Calculated properties

| Formula | Space group | Case | Method | Result |
|---|---|---|---|---|
| GaS₅ScSr₂ | Cmc2₁, orthorhombic | p-type carriers | HSE06 + SOC | maximum power factor divided by relaxation time at 300 K 6.8 ×10¹⁰ W/(m K² s); maximum power factor divided by relaxation time at 600 K 16 ×10¹⁰ W/(m K² s); maximum power factor divided by relaxation time at 900 K 25 ×10¹⁰ W/(m K² s) |
| MgMnO₄Zn | Imma, orthorhombic | - | r2SCAN+U | average on-site force constant of Mg 221 N/m; average on-site force constant of Zn 169 N/m; average on-site force constant of Mn 452 N/m; average on-site force constant of O 236 N/m |